First-principles data

monoclinic InTa5 (C2/m), Mo substitutional on Ta (site 1 of 3), 1 in 20 by MACE-MPA-0 (machine-learned potential) -> substitution energy -0.07 eV
Cu3Nb2O8 (P-1), Ti substituting for Nb, 1 in 4 by PBEsol (remark: not the ground state) -> substitution energy 0.13 eV
rhombohedral La4O12Ti3 (R-3), Au substitutional on Ti (site 1 of 2), 1 in 6 by PBEsol -> substitution energy 10.69 eV
trigonal Hf6NiTe2 (P31m), P substitutional on Te, 1 in 6 by r²SCAN -> substitution energy -1.37 eV
tetragonal LaCuOTe (lanthanum copper oxytelluride) (P4/nmm), As substitutional on Te, 1 in 8 by HSE06 (remark: doubtful: it includes the strain energy of another functional's geometry) -> substitution energy 1.03 eV
ScPt2Ag (I4/mmm), Ta substituting for Sc, 1 in 8 by r²SCAN -> substitution energy 1.44 eV
hexagonal CoNi7 (P-6m2), Cu substitutional on Ni (site 1 of 3), 1 in 21 by PBEsol -> substitution energy 0.10 eV
rhombohedral Ge2IrNiSi2 (R-3m), As substitutional on Ge, 1 in 8 by PBEsol -> substitution energy 0.11 eV
B-tantala, Bi substitutional on Ta, 1 in 8 by r²SCAN -> substitution energy 8.33 eV
Ti4Mo2Si5 (C2/c), As substituting for Si (next to 4 Mo, 2 Si and 4 Ti), 1 in 20 by PET-OMAD-S (machine-learned potential) -> substitution energy 0.64 eV
L12 Cu3Pt, Mo substitutional on Pt, 1 in 8 by r²SCAN+SOC -> substitution energy 2.51 eV
tetradymite-type Bi2SeTe2, Na substitutional on Bi, 1 in 14 by rVV10 -> substitution energy 0.16 eV